Calculated properties

1. Co2PtNi [I4/mmm]: DFT-PBEsol elastic stiffness coefficient c12 210.1 GPa, elastic stiffness coefficient c13 181.7 GPa, elastic stiffness coefficient c33 358.6 GPa, elastic stiffness coefficient c44 141.0 GPa, maximum site-projected spin moment 1.772 Bohr magnetons, polycrystalline Poisson's ratio ν (Hill average) 0.296
2. SbGaF6 [R-3]: WC elastic stiffness coefficient c12 10.39 GPa
3. IrCoCuAl [F-43m]: SOGGA11 elastic stiffness coefficient c12 167.7 GPa, elastic stiffness coefficient c44 120.6 GPa, maximum site-projected spin moment 0.972 Bohr magnetons, polycrystalline Poisson's ratio ν (Hill average) 0.338
4. TiIrCoAl [F-43m]: DFT-PBEsol elastic stiffness coefficient c12 177.6 GPa, elastic stiffness coefficient c44 128.5 GPa, maximum site-projected spin moment 0.929 Bohr magnetons, polycrystalline Poisson's ratio ν (Hill average) 0.308, aggregate compressional wave velocity V_P 5.816 km s⁻¹, v_t (polycrystal) 3.060 km s⁻¹
5. RbVSe2 [I-4m2]: DFT-PBEsol elastic stiffness coefficient c12 16.64 GPa, elastic stiffness coefficient c13 23.85 GPa, elastic stiffness coefficient c33 46.63 GPa, elastic stiffness coefficient c44 17.00 GPa, maximum site-projected spin moment 1.848 Bohr magnetons, polycrystalline Poisson's ratio ν (Hill average) 0.297
6. FeZn2Cu [P4/mmm]: DFT-PBEsol elastic stiffness coefficient c12 41.71 GPa, elastic stiffness coefficient c13 126.9 GPa, elastic stiffness coefficient c33 181.2 GPa, elastic stiffness coefficient c44 93.27 GPa, maximum site-projected spin moment 2.155 Bohr magnetons, polycrystalline Poisson's ratio ν (Hill average) 0.335
7. MgTaCo2 [P4/mmm]: DFT-PBEsol elastic stiffness coefficient c12 144.7 GPa, elastic stiffness coefficient c13 83.79 GPa, elastic stiffness coefficient c33 147.6 GPa, elastic stiffness coefficient c44 74.09 GPa, maximum site-projected spin moment 0.364 Bohr magnetons, polycrystalline Poisson's ratio ν (Hill average) 0.282
8. B1 yttrium antimonide: DFT-PBEsol elastic stiffness coefficient c12 16.64 GPa, elastic stiffness coefficient c44 24.12 GPa, largest normal-mode wavenumber at the simulation cell's Brillouin-zone center 174.7 cm^-1
9. NiCo2Pd [P4mm]: DFT-r2SCAN elastic stiffness coefficient c12 103.0 GPa, elastic stiffness coefficient c13 170.1 GPa, elastic stiffness coefficient c33 267.6 GPa, elastic stiffness coefficient c44 126.7 GPa, maximum site-projected spin moment 2.042 Bohr magnetons, polycrystalline Poisson's ratio ν (Hill average) 0.308
10. ZrCoCuZn [F-43m]: DFT-PBEsol elastic stiffness coefficient c12 139.2 GPa, elastic stiffness coefficient c44 49.21 GPa, maximum site-projected spin moment 0.352 Bohr magnetons, polycrystalline Poisson's ratio ν (Hill average) 0.394, aggregate compressional wave velocity V_P 4.894 km s⁻¹, v_t (polycrystal) 2.046 km s⁻¹
11. CrNi2Pd [P4/mmm]: DFT-PBEsol elastic stiffness coefficient c12 168.7 GPa, elastic stiffness coefficient c13 165.9 GPa, elastic stiffness coefficient c33 293.9 GPa, elastic stiffness coefficient c44 148.1 GPa, maximum site-projected spin moment 2.325 Bohr magnetons, polycrystalline Poisson's ratio ν (Hill average) 0.286
12. MoFe2Rh [I4/mmm]: DFT-PBEsol elastic stiffness coefficient c12 121.5 GPa, elastic stiffness coefficient c13 75.62 GPa, elastic stiffness coefficient c33 182.3 GPa, elastic stiffness coefficient c44 191.3 GPa, maximum site-projected spin moment 0.640 Bohr magnetons, polycrystalline Poisson's ratio ν (Hill average) 0.136